Simulation summary

Co₂NbAl (#139), (114) surface plane / r2SCAN / surface energy 2.49 J/m2
La₃₂BTe₂₃ (#82), (101) surface plane / r²SCAN+rVV10 / surface energy 1.00 J/m2
MnGeO₄ (#83) / HSE06 / theoretical band gap 3.40 eV
Hg11Te12 (P-42m) / r²SCAN+rVV10 / density 7.89 g/cm³ / energy above competing phases 48 meV/atom / cohesive energy 1.77 eV/atom / states at Fermi level 0.34 per eV per atom